[RPBE at r2SCAN's lattice] 3C-silicon carbide, B-B pair (BC–BSi), 3C, charge state 0, point group C3v: ⟨d(B–C)⟩ over 3 C neighbours of the defect B closest to C = 1.640 Å, ⟨d(B–Si)⟩ over 3 Si neighbours of the defect B closest to Si = 1.928 Å